First-principles data

rev-vdW-DF2 run on Rh(CH2CHCH2)(CO)2 adsorbed on Si-terminated MnP-structured RhSi(011) (b < a < c) precovered with 7.6 I nm⁻², in-plane cell area 1.58 nm² (remark: an adsorbed state may be short-lived) finished: length of the longest Rh-C bond within the adsorbed species = 2.21 Å, C–C bond distance in the adsorbate = 1.41 Å, intra-adsorbate C–O bond length = 1.15 Å